When Al2SbTe4 [P4/nnc] (at 300 K) is calculated with r²SCAN+rVV10, the lattice thermal conductivity is 1.8 W/mK, the lattice thermal conductivity κ_pure of isotopically pure material is 1.8 W/mK, the phonon thermal conductivity for a grain size of 100 nm is 1.1 W/mK, the thermal diffusivity of the lattice is 1.5 mm²/s, the isochoric volumetric heat capacity is 1.19 MJ/(m³ K) and the heat-capacity-weighted anharmonic linewidth (% of frequency) is 1.2.
When ZnYCsSe₃ [Cmcm, No. 63] (temperature: 600 K) is calculated with r²SCAN+rVV10, the a-axis lattice thermal conductivity is 1.3 W/mK, the κ_ph ∥ b is 0.42 W/mK and the κ_ph ∥ c is 0.81 W/mK.
We ran r²SCAN on tetragonal LaOCl [P4/nmm] (at 300 K) and found that its lattice thermal conductivity is 5.3 W/mK, its lattice thermal conductivity κ_pure of isotopically pure material is 5.4 W/mK, its phonon thermal conductivity for a grain size of 100 nm is 4.1 W/mK, its thermal diffusivity of the lattice is 2.8 mm²/s, its isochoric volumetric heat capacity is 1.88 MJ/(m³ K) and its heat-capacity-weighted anharmonic linewidth (% of frequency) is 1.9.
We ran r²SCAN+U on MoAlSc₂O₆ [R3, No. 146] (temperature: 600 K) and found that its a-axis lattice thermal conductivity is 5.9 W/mK, its κ_ph ∥ b is 5.9 W/mK and its κ_ph ∥ c is 5.9 W/mK.
We ran r²SCAN+U on FeMg₂AsO₆ [R3, No. 146] (temperature: 600 K) and found that its a-axis lattice thermal conductivity is 5.8 W/mK, its κ_ph ∥ b is 5.8 W/mK and its κ_ph ∥ c is 5.4 W/mK.
When Hf₂N₂Se [P3̄m1, No. 164] (temperature: 600 K) is calculated with r²SCAN, the lattice thermal conductivity is 6.8 W/mK, the lattice thermal conductivity κ_pure of isotopically pure material is 6.9 W/mK, the phonon thermal conductivity for a grain size of 100 nm is 5.5 W/mK, the thermal diffusivity of the lattice is 2.6 mm²/s, the isochoric volumetric heat capacity is 2.59 MJ/(m³ K) and the heat-capacity-weighted anharmonic linewidth (% of frequency) is 1.7.
We ran r²SCAN on TiSrN₂ [P4/nmm, No. 129] (temperature: 600 K) and found that its lattice thermal conductivity is 5.4 W/mK, its lattice thermal conductivity κ_pure of isotopically pure material is 5.4 W/mK, its phonon thermal conductivity for a grain size of 100 nm is 4.3 W/mK, its thermal diffusivity of the lattice is 2.0 mm²/s, its isochoric volumetric heat capacity is 2.65 MJ/(m³ K) and its heat-capacity-weighted anharmonic linewidth (% of frequency) is 3.4.
We ran r²SCAN+U on IrNiBa₂O₆ [Fm3̄m, No. 225] (temperature: 600 K) and found that its lattice thermal conductivity is 3.3 W/mK, its lattice thermal conductivity κ_pure of isotopically pure material is 3.3 W/mK, its phonon thermal conductivity for a grain size of 100 nm is 2.7 W/mK, its thermal diffusivity of the lattice is 1.1 mm²/s, its isochoric volumetric heat capacity is 3.00 MJ/(m³ K) and its heat-capacity-weighted anharmonic linewidth (% of frequency) is 3.9.
We ran r²SCAN on GaCo₂Ta₂Sb [I4̄2d, No. 122] (temperature: 300 K) and found that its lattice thermal conductivity is 16 W/mK, its lattice thermal conductivity κ_pure of isotopically pure material is 16 W/mK, its phonon thermal conductivity for a grain size of 100 nm is 8.4 W/mK, its thermal diffusivity of the lattice is 6.8 mm²/s, its isochoric volumetric heat capacity is 2.35 MJ/(m³ K) and its heat-capacity-weighted anharmonic linewidth (% of frequency) is 0.48.
We ran r²SCAN+U on AgCoPO4 [P-1] (at 300 K) and found that its lattice thermal conductivity is 1.1 W/mK, its lattice thermal conductivity κ_pure of isotopically pure material is 1.1 W/mK, its phonon thermal conductivity for a grain size of 100 nm is 1.1 W/mK, its thermal diffusivity of the lattice is 0.45 mm²/s, its isochoric volumetric heat capacity is 2.53 MJ/(m³ K) and its heat-capacity-weighted anharmonic linewidth (% of frequency) is 5.3.
When Ca2Bi [I4/mmm] (at 600 K) is calculated with r²SCAN+rVV10, the a-axis lattice thermal conductivity is 1.6 W/mK, the κ_ph ∥ b is 1.6 W/mK and the κ_ph ∥ c is 1.3 W/mK.
We ran r²SCAN on Al₂Ga₂GeO₈ [C2/m, No. 12] (temperature: 600 K) and found that its a-axis lattice thermal conductivity is 4.6 W/mK, its κ_ph ∥ b is 12 W/mK and its κ_ph ∥ c is 6.4 W/mK.
We ran r²SCAN+rVV10 on VSb2Se4 [C2/m] (at 300 K) and found that its lattice thermal conductivity is 2.0 W/mK, its lattice thermal conductivity κ_pure of isotopically pure material is 2.1 W/mK, its phonon thermal conductivity for a grain size of 100 nm is 1.6 W/mK, its thermal diffusivity of the lattice is 1.3 mm²/s, its isochoric volumetric heat capacity is 1.52 MJ/(m³ K) and its heat-capacity-weighted anharmonic linewidth (% of frequency) is 1.9.
We ran r²SCAN on MnGa [R-3m] (at 600 K) (remark: metallic, and in good metals electrons carry most of the heat; the lattice part leaves out scattering by electrons, so may be too high) and found that its lattice thermal conductivity is 0.98 W/mK, its lattice thermal conductivity κ_pure of isotopically pure material is 0.98 W/mK, its phonon thermal conductivity for a grain size of 100 nm is 0.91 W/mK, its thermal diffusivity of the lattice is 0.35 mm²/s, its isochoric volumetric heat capacity is 2.80 MJ/(m³ K) and its heat-capacity-weighted anharmonic linewidth (% of frequency) is 5.2.
We ran r²SCAN+rVV10 on In₂SrBa₂As₄ [C2/m, No. 12] (temperature: 300 K) and found that its a-axis lattice thermal conductivity is 1.3 W/mK, its κ_ph ∥ b is 2.4 W/mK and its κ_ph ∥ c is 1.2 W/mK.
When Ba2Sc2O5 [Ima2] (at 300 K) is calculated with r²SCAN, the lattice thermal conductivity is 3.2 W/mK, the lattice thermal conductivity κ_pure of isotopically pure material is 3.2 W/mK, the phonon thermal conductivity for a grain size of 100 nm is 2.1 W/mK, the thermal diffusivity of the lattice is 1.5 mm²/s, the isochoric volumetric heat capacity is 2.12 MJ/(m³ K) and the heat-capacity-weighted anharmonic linewidth (% of frequency) is 3.4.